First-principles data

| Formula | Symmetry | Case | Functional | Theoretical band gap of the bands used [eV] |
|---|---|---|---|---|
| MgGa₂S₄ | No. 166 | temperature: 300, carriers: electrons, doping: 19 | r²SCAN's bands with HSE06's correction to the gap (without spin-orbit coupling) | 2.29 |